First-principles data

PET-OMat-S (machine-learned potential) predicts that Pt$_6$Co$_5$W(010) surface [Cmmm, No. 65] (5.7 Å film) has an E$_{surf}$ of 2.2 J/m2. MACE-MPA-0 (machine-learned potential) gives Rh$_4$Cr$_3$(001) surface [C2/m, No. 12] (11.6 Å film) an E$_{surf}$ of 2.4 J/m2. PET-OMat-S (machine-learned potential) predicts that InCaCsBr$_6$(11-20) surface [P312, No. 149] (3.6 Å film) has an E$_{surf}$ of 0.1 J/m2. PBEsol gives Ga$_5$Ru$_6$Ta(010) surface [Cmmm, No. 65] (19.2 Å film) an E$_{surf}$ of 2.1 J/m2.